DFT results

[PBEsol+D3(BJ)] Cs3Mg3BrCl8 (Cm): atomic volume = 26.0 Å3/atom
[PBE+D4] 6H-zinc sulphide (P6₃mc), neutral Zn monovacancy (site 3 of 3), cell size N_atoms = 36 (remark: doubtful): total magnetization of the cell = 0.124 Bohr magnetons, largest local magnetic moment (spin contribution) = 0.037 Bohr magnetons
[DFT-PBEsol] Ti (Fm-3m), neutral Ti interstitial, 27-atom cell: DOS near EF (about ±0.4 eV) = 1.521 states/eV per atom
[HSE06@PBE] MgSnO2 (P21/m), (010) surface, 5.3 Å film: theoretical direct gap Eg,dir = 2.392 eV
[PET-OMat-S (machine-learned potential)] ZrTi3Co4Sb4 (P-43m): modulus of rigidity (Hill average) = 74.46 GPa, modulus of elasticity (Hill average) = 188.2 GPa, highest phonon frequency at q = 0 for the cell used in the calculation = 277.9 cm-1, energy relative to the composition-weighted average of TiCoSb and ZrCoSb in their F4̄3m forms = 12.57 meV/atom, VRH Poisson's ratio = 0.264, polycrystalline longitudinal sound velocity = 5.542 km s⁻¹
[DFT-PBE] stishovite (silicon dioxide), (100) slab, d_slab = 10.6 Å: EA = 4.03 eV; vs experimental value: SiO2 (amorphous): electron affinity 0.9 eV (300 K, approximate)
[DFT-PBEsol] Sn₂Si₆C₇Ge (P3m1), P dopant on a C site (site 5 of 7), P doping level: 14.3% (remark: doubtful): DOS near EF (about ±0.4 eV) = 0.204 states/eV per atom
[HSE06@PBE] CdZnS₂ (P3m1), (112̄0) slab, d_slab = 5.9 Å: theoretical direct gap Eg,dir = 3.332 eV